Simulation summary

CuHfMn<sub>2</sub> [P4/mmm, No. 123] | PBEsol+SOC | near-Fermi-level density of states (DOS, window half-width ≈ 0.2 eV) 1.051 states/eV per atom | largest atomic spin magnetic moment 2.417 μB | maximum absolute local orbital moment 0.041 μB